Computed values

1. HfO2(001) (monoclinic, aminated, 3.8 bridging NH2 + 3.8 bridging OH per nm²), C atom (bonded to 3 F and C; one of 2 alike) of intact adsorbed hexafluoroacetylacetone (enol), areal coverage of 0.95 per square nanometer: HSE06 ΔSCF on r²SCAN+rVV10 geometries (remark: its lab check passed, but had no case like this; the surface is metastable, as it has a lower form; at best metastable, as a reacted form is lower; a bond of the surface opens) core-level C 1s binding energy (from the vacuum level of the adsorbate-free surface, calibrated to one measured line) 296.65 eV